First-principles data

compound	system	functional	remark	log10 of the thermal desorption rate constant k_des in s⁻¹ at 200 °C	log10 of the thermal desorption rate constant k_des in s⁻¹ at 300 °C	log10 of the thermal desorption rate constant k_des in s⁻¹ at 400 °C
Ru(acac)3 adsorbate on the Al/Ru-terminated RuAl(110) slab	acac: acetylacetonate	detailed balance with unit sticking on rev-vdW-DF2	this method missed its lab check on binding energies	-20.2	-12.7	-7.5
Ni(CH2CHCH2)2 adsorbate on NiAl(100), Al-terminated	-	detailed balance with unit sticking on r²SCAN+rVV10//rev-vdW-DF2	the same calculation in rev-vdW-DF2 missed its lab check on binding energies	-23.8	-16.4	-11.2
CH3NHCCH on Al/Cu-terminated θ-CuAl2(101)	-	detailed balance with unit sticking on r²SCAN+rVV10//rev-vdW-DF2	the same calculation in rev-vdW-DF2 missed its lab check on binding energies	-11.3	-6.1	-2.5
cyclo[C(CH3)(SiI3)CHCHCHCH]* on Si-terminated HfSi(210) (b < c < a setting)	-	detailed balance with unit sticking on optB88-vdW//rev-vdW-DF2	the same calculation in rev-vdW-DF2 missed its lab check on binding energies; an adsorbate has partly split; some starts fell apart, so it may be short-lived	-7.1	-2.6	0.5
CH2CHCCH adsorbate on Ni2Al3(10-11), Al-terminated	-	detailed balance with unit sticking on rev-vdW-DF2	this method missed its lab check on binding energies	-19.1	-12.4	-7.7
BF3 adsorbed on Rh(100)	-	detailed balance with unit sticking on optB88-vdW//rev-vdW-DF2	the same calculation in rev-vdW-DF2 missed its lab check on binding energies	12.0	12.3	12.5